Calculated properties

Task: estimate the PBEsol + Boltzmann transport with a constant mean free path result for Ge6 Rh7 Sc4 (#229) (r2SCAN lattice parameters and atomic positions) (remark: not checked against measurements).
Answer: transverse orbital magnetoresistance Δρ/ρ at Bλ = 100 T nm (averaged over three axes) 2.6 %, transverse orbital magnetoresistance Δρ/ρ at Bλ = 1000 T nm (averaged over three axes) 55 %, longitudinal orbital magnetoresistance Δρ/ρ at Bℓ = 100 T nm, averaged over three axes 1.4 % and longitudinal orbital magnetoresistance Δρ/ρ at Bℓ = 1000 T nm, averaged over three axes 19 %

Q: What does HSE06 give for molybdenum-electrode stack, Mo(110)/a-Al2O3/Mo(110), with one oxygen vacancy (in a-Al2O3, 5.4 Å from the outermost atomic plane of the electrode at interface 1, coordinated by 2 Al, 8.9×10¹³ cm⁻²) (remark: one site in one model)?
A: The change in the electrode's Bader electron count caused by the defect is 0.51 and the shortest Al-Al distance across the vacancy is 5.71 Å.

Q: What does CCSD(T)//ωB97X-D3(BJ) give for the electron-induced heterolytic dissociation Ru(CO)(PH3) → Ru(PH3)⁻ + CO⁺ in the gas phase (remark: not checked against measurements; a ground state's spin is unsure)?
A: The thermochemical threshold at 0 K is 15.32 eV.

Q: What does LAK on r²SCAN geometries give for an In atom (bonded to 6 O at 2.09 to 2.48 Å) in low-density amorphous InGaZnO4 (4.75 g/cm³) (defect-free quenched configuration #2) (remark: such values missed their lab check, which had only other elements; a learned potential made the glass)?
A: The C_Q(¹¹⁵In) is -211 MHz.

Task: estimate the PBEsol (partly with r²SCAN force constants) + T-matrix and Boltzmann transport result for a substitutional C impurity at the N site in wurtzite AlN (charge state 0, 1 unpaired electron, isotropic average) (remark: the same calculation in r2SCAN missed its lab check; leaves out scattering by the defect's spin or reorientation; from a small supercell, whose images affect the defect strongly; rough, as a distortion around the defect is nearly unstable; the force constants are rough; sensitive to a small gap between the defect's levels).
Answer: defect concentration at which κ_latt(300 K) is 10% below its defect-free value 7.9e+17 cm⁻³ and defect concentration at which κ_latt(300 K) is 50% below its defect-free value 3.2e+19 cm⁻³

Task: estimate the r²SCAN+rVV10//rev-vdW-DF2 result for SiN* → N* + Si* on Al-terminated θ-CuAl2(001) (remark: not checked against measurements).
Answer: reaction energy relative to isolated adsorbed species, without coadsorbate interactions -0.91 eV

Task: estimate the r²SCAN result for an O atom (bonded to 2 In and 2 Zn at 1.98 to 2.63 Å) in amorphous In-Ga-Zn-O (In:Ga:Zn = 2:1:2) (defect-free quenched configuration #2) (remark: such values missed their lab check; a learned potential made the glass).
Answer: ¹⁷O NMR quadrupolar coupling parameter C_Q 3.38 MHz and η_Q 0.44

Q: What does rev-vdW-DF2//PBE0-D3(BJ) give for the gas-phase reaction CH3CH2CH2CH2CH3 → CH3CH2CH2CHCH2 + H2 (remark: not checked against measurements)?
A: The Δ_rH(298 K) is 117.4 kJ mol⁻¹.

Q: What does HSE06//r²SCAN+rVV10 give for the reaction OH(surface) + 1/2 F2(g) → F(surface) + 1/2 O2(g) + 1/2 H2(g) on (0001) face of α-quartz SiO2 with 9.7 geminal silanols per nm², after 9.7 OH per nm² were substituted by F (1.44 nm² surface cell) (remark: not checked against measurements)?
A: The average reaction energy from zero to this coverage is -0.52 eV.

Task: estimate the HSE06 on r²SCAN+rVV10 geometries result for a vertical heterostructure of bottom MoSe2 (AbA), middle WSe2 (BaB) and top WSe2 (AcA) monolayers (site order bottom to top, uppercase = anion, coherently strained layers) (remark: not checked against measurements).
Answer: calculated band gap 1.5 eV

Task: estimate the B2GP-PLYP-D3(BJ)//ωB97X-D3(BJ) result for gaseous Ru(PhEt)(chd) (name: (1,3-cyclohexadiene)(ethylbenzene)ruthenium) (remark: not checked against measurements).
Answer: vertical IE 7.03 eV and adiabatic ionization energy (AIE) 6.43 eV

Q: What does r²SCAN-D4//ωB97X-D3(BJ) give for the gas-phase dissociative electron attachment e⁻ + SnMe3(NHtBu) → SnMe3⁻ + NHtBu (remark: not checked against measurements)?
A: The thermochemical threshold at 0 K is 1.27 eV.

Task: estimate the r²SCAN+rVV10 result for monoclinic (P21/c) Hf0.75Zr0.25O2 with uncompensated vacancies on 1.56% of the O sites (stress-free, one quasi-random Hf24Zr8O63 cell).
Answer: Z*(Hf), mean 5.20 e, Z*(Zr), mean 4.95 e and Z*(O), mean -2.61 e

Q: What does LAK on r²SCAN geometries give for an O atom (bonded to 2 In and 1 Ga at 1.82 to 2.09 Å) in amorphous In-Ga-Zn-O (In:Ga:Zn = 3:1:1) (defect-free quenched configuration #4) (remark: such values missed their lab check; a learned potential made the glass)?
A: The ¹⁷O NMR quadrupolar coupling parameter C_Q is 4.81 MHz.

Task: estimate the ωB97M(2)//PBE0-D3(BJ) result for the gas-phase reaction NiHI → Ni + HI (remark: not checked against measurements; the saddle lies below the separated products).
Answer: one-step enthalpy of the transition state relative to the reactants at 298 K 152.1 kJ mol⁻¹

Q: What does r²SCAN+rVV10 give for a supported Pd_2 cluster on bare α-Al2O3(0001) (minimum-energy configuration found, non-reacted with the surface) (remark: this method missed its lab check; this method wrongly makes the bulk metal magnetic; the flat form isn't level)?
A: The energy per atom relative to the bulk metal is 2.25 eV.